formula & symmetry & case & method & mean density of states in a window of roughly ±0.4 eV centred on E$_{F}$ [states/eV per atom] \\
\hline
orthorhombic ordered Zr$_{0.5}$Ti$_{0.5}$N & Cmmm & under biaxial strain of +1% in the (010) plane & r²SCAN+rVV10 & 0.392 \\